Calculated properties

calcium mercury fluoride (CaHgF₄) (Cmmm), (010)-oriented surface, 11.1 Å thin film by PBEsol → ionization potential (IP) 7.08 eV